First-principles data

Compound	Space group	System	Method	Remark	Result
rhombohedral KHoS₂(101̄4)/orthorhombic SnS(100) heterostructure	-	-	r2SCAN+rVV10 with HSE06 band edges	4f levels left out; this method missed its lab check	conduction band step from SnS to KHoS₂ 0.66 eV
PtCu₅Al₂	Pbam, no. 55	-	r²SCAN	-	main component Vzz of the EFG tensor at Pt -10.3 ×10²¹ V/m²; EFG asymmetry (Pt) 0.91
tantala	Cm, no. 8	hafnium-on-tantalum substitution, Wyck. 2a, frac. coords. 0.48 0 0.45, most defect-favoring growth limit	r2SCAN with HSE06 band edges	-	E_form (EF at midgap) 0.50 eV
Ca₈IrPd₂	C2/m, no. 12	193Ir Mössbauer spectrum	r²SCAN	-	quadrupole splitting (QS) at the Ir site -1.40 mm/s; main component Vzz of the EFG tensor at Ir -8.90 ×10²¹ V/m²; EFG asymmetry (Ir) 0.34